Q: What does r2SCAN+rVV10 give for ZrO2 with the monoclinic P21/c structure, Bi acceptors on 18.8% of the cation sublattice, O-site vacancies (4.69%) providing charge compensation (zero pressure, one Zr26Bi6O61 SQS)?
A: The average Born effective charge of Bi is 4.45 e, the average Born effective charge of Zr is 5.33 e and the average Born effective charge of O is -2.71 e.

Q: What does r2SCAN+rVV10 give for monoclinic (P21/c) ZrO2 with Bi on 12.5% of the cation sites and compensating vacancies on 3.12% of the O sites (stress-free, one quasi-random Zr28Bi4O62 cell) (remark: the monoclinic phase is strongly distorted)?
A: The average Born effective charge of Bi is 4.45 e, the average Born effective charge of Zr is 5.34 e and the average Born effective charge of O is -2.70 e.

Task: estimate the r2SCAN+rVV10 result for t-HfO2:Bi (P42/nmc) with 12.5% Bi on the cation sublattice and 3.12% charge-compensating V_O on the O sublattice (zero pressure, one Hf28Bi4O62 SQS) (remark: the tetragonal cell is distorted, and is tetragonal only on average).
Answer: average Born effective charge of Bi 4.58 e, average Born effective charge of Hf 5.28 e and average Born effective charge of O -2.68 e